| formula | symmetry | theory | theoretical smallest direct gap [eV] |
|---|---|---|---|
| trigonal Cl6CsGaSr | P312 | N12-SX | 5.228 |